formula, case, theory, remark, ¹⁷O quadrupolar coupling constant C_Q [MHz]
a-InZnO (In:Zn = 1:3), "O atom (bonded to 2 In and 2 Zn at 1.97 to 2.17 Å), defect-free quenched configuration #1", r2SCAN with semicore states, such values missed their lab check; a learned potential made the glass, -1.39
low-density a-InGaZnO4 (ρ = 5.53 g/cm³), "O atom (bonded to 1 In and 2 Ga; 3.61 Å from the defect) at interstitial H (charge -1; as a hydroxyl; nearest metals Ga at 2.4 Å, In at 2.8 Å, In at 2.8 Å, Ga at 2.9 Å and Zn at 2.9 Å)", LAK on r2SCAN geometries, "such values missed their lab check; a learned potential made the glass; it may ionize in a larger cell; metals trap two of the electrons, and in HSE06 such forms are almost never as stable as charge +1; includes a lasting rearrangement of the glass; the sign means little, as η is near 1", -4.80